[PBEsol ΔSCF on r2SCAN+rVV10 geometries] bare hexagonal La2O3(0001), surface O atom (bonded to 3 La, and to Si of the adsorbate; 0.4 Å above the adsorbate-free surface's top heavy atom) beside reacted SiMe3Cl (split into C3H9Si (on O) and Cl (on La)), coverage 0.83 per nm² (remark: its lab check passed, but had no case like this; other products may be lower; a little less sure, as it converged slowly): O 1s BE (vs. E_vac of the adsorbate-free surface, one-point calibration to experiment) = 535.31 eV
[r2SCAN ΔSCF on r2SCAN+rVV10 geometries] surface-hydroxylated m-HfO2(-111) (2.3 OH_t and 2.3 OH_br per nm²), surface O atom (bonded to H and Hf, and to Ti of the adsorbate; 0.1 Å above the adsorbate-free surface's top heavy atom) beside intact adsorbed TiF4, coverage 0.76 per nm² (remark: its lab check passed, but had no case like this): O 1s BE (vs. E_vac of the adsorbate-free surface, one-point calibration to experiment) = 537.14 eV, O 1s chemical shift referenced to the substrate's own O 1s line = 1.94 eV, ΔBE_initial(O 1s) vs. substrate peak = 0.81 eV, O 1s core-level shift from the substrate line (final-state part only) = 1.13 eV
[HSE06 ΔSCF on r2SCAN+rVV10 geometries] OH- and H-passivated Si(100)-2×1 (one of each per dimer, OH lining one side of the row and H the other), surface O atom (bonded to H and Si, and to Hf of the adsorbate; donating an H bond to N; 0.1 Å above the adsorbate-free surface's top heavy atom) beside intact adsorbed Hf(NEtMe)4, coverage 0.42 per nm² (remark: its lab check passed, but had no case like this; the surface is metastable, as it has a lower form; at best metastable, as a reacted form is lower): O 1s BE (vs. E_vac of the adsorbate-free surface, one-point calibration to experiment) = 535.95 eV
[HSE06 ΔSCF on r2SCAN+rVV10 geometries] amorphous SiO2 surface at a coverage of 4.1 Si-CH3 groups per nm², surface O atom (bonded to 2 Si, and to Hf of the adsorbate; 1.5 Å below the adsorbate-free surface's top heavy atom) beside intact adsorbed Hf(OEt)4, coverage 0.34 per nm² (remark: its lab check passed, but had no case like this; one small patch, and a learned potential made the glass): O 1s BE (vs. E_vac of the adsorbate-free surface, one-point calibration to experiment) = 537.31 eV, O 1s chemical shift referenced to the substrate's own O 1s line = 0.04 eV
[PBEsol ΔSCF on r2SCAN geometries] monoclinic HfO2(010) between TiN(001) electrodes with 3.7 more O per nm², O atom (bonded to 1 Si at 1.69 Å and 3 Hf at 2.22 to 2.46 Å; bonded to the added Si; 4.3 Å into the monoclinic HfO2(010) from the electrode's outer plane) at Si on Hf's site (3.6 Å into the monoclinic HfO2(010) from the electrode's outer plane) in a stack (remark: atoms' shifts narrowly missed their lab check; one small model of the interface; includes a wider rearrangement of the stack; the oxide's binding energies are probably too high): O 1s BE (vs. E_F, calibrated to one measured line) = 532.09 eV
[PBEsol ΔSCF on r2SCAN+rVV10 geometries] hydroxylated wurtzite ZnO(10-10), with 3.0 terminal OH, 3.0 bridging OH and 3.0 H2O per nm², surface O atom (bonded to H and Zn, and to Al of the adsorbate; 0.2 Å above the adsorbate-free surface's top heavy atom) beside the adsorbed product of the step O-H* + AlMe2(OiPr) → O-AlMe(OiPr)* + CH4, coverage 0.75 per nm² (remark: its lab check passed, but had no case like this; the product may have lower forms): O 1s BE (vs. E_vac of the adsorbate-free surface, one-point calibration to experiment) = 537.20 eV, O 1s chemical shift referenced to the substrate's own O 1s line = 2.15 eV
[PBEsol ΔSCF on r2SCAN+rVV10 geometries] bare TiO2 rutile (110) surface, surface O atom (bonded to 2 Ti, and to Si of the adsorbate; 0.2 Å above the adsorbate-free surface's top heavy atom) beside the adsorbed product of the step Si2Cl6 → SiCl3* + SiCl3* (SiCl3 = trichlorosilyl), coverage 0.87 per nm² (remark: its lab check passed, but had no case like this; the product may have lower forms): O 1s BE (vs. E_vac of the adsorbate-free surface, one-point calibration to experiment) = 536.93 eV, O 1s chemical shift referenced to the substrate's own O 1s line = 0.81 eV
[r2SCAN ΔSCF on r2SCAN+rVV10 geometries] monoclinic ZrO2(-111) hydroxylated to 4.5 bridged OH groups/nm², O atom (bonded to C, and to Zr of the surface) of intact adsorbed MeCHO, coverage 0.75 per nm² (remark: its lab check passed, but had no case like this; a bond of the surface opens): O 1s BE (vs. E_vac of the adsorbate-free surface, one-point calibration to experiment) = 535.46 eV, O 1s chemical shift referenced to the substrate's own O 1s line = 0.80 eV, ΔBE_initial(O 1s) vs. substrate peak = -0.09 eV, O 1s core-level shift from the substrate line (final-state part only) = 0.89 eV
[PBEsol ΔSCF on r2SCAN+rVV10 geometries] (0001)-oriented α-Al2O3 with its surface hydroxylated to 15.3 bridging OH per nm², O atom (in C5CrO5; bonded to C; 5.4 Å above the adsorbate-free surface's top heavy atom) of the adsorbed product of the step Cr(CO)6 → Cr(CO)5* + CO, coverage 0.73 per nm² (remark: its lab check passed, but had no case like this; the product may have lower forms): O 1s BE (vs. E_vac of the adsorbate-free surface, one-point calibration to experiment) = 537.35 eV, O 1s chemical shift referenced to the substrate's own O 1s line = 3.01 eV
[r2SCAN ΔSCF on r2SCAN+rVV10 geometries] bare β-Ga2O3(010), surface O atom (bonded to 2 Ga, and to Zn of the adsorbate; 0.1 Å below the adsorbate-free surface's top heavy atom) beside reacted ZnEt2 (split into C2H5Zn (on Ga and O) and C2H5 (on Ga)), coverage 0.73 per nm² (remark: its lab check passed, but had no case like this; the surface is metastable, as it has a lower form; other products may be lower): O 1s BE (vs. E_vac of the adsorbate-free surface, one-point calibration to experiment) = 536.47 eV, O 1s chemical shift referenced to the substrate's own O 1s line = 0.13 eV, ΔBE_initial(O 1s) vs. substrate peak = 0.28 eV, O 1s core-level shift from the substrate line (final-state part only) = -0.15 eV
[PBEsol ΔSCF on r2SCAN+rVV10 geometries] TiN(111), with a full layer of NH in the places of the next N, O atom (in H2O, which has no bond to the surface; bonded to 2 H; accepting an H bond from N, donating an H bond to O) of reacted H2O2 (split into O (on Ti) and H2O (with no bond to the surface)), coverage 1.08 per nm² (remark: its lab check passed, but had no case like this; an idealized termination; other products may be lower; a charge-transfer final state, so the main line may lie higher): O 1s binding energy (referenced to the Fermi level, calibrated to one measured line) = 533.03 eV
[PBEsol ΔSCF on r2SCAN+rVV10 geometries] germanium (100) surface in the 2×1 reconstruction with one chlorine atom bonded to each dimer atom, O atom (in O4Ru; bonded to Ru, and to 2 Ge of the surface) of reacted RuO4 (inserted into a surface bond), coverage 0.78 per nm² (remark: its lab check passed, but had no case like this; other products may be lower): O 1s BE (vs. E_vac of the adsorbate-free surface, one-point calibration to experiment) = 537.10 eV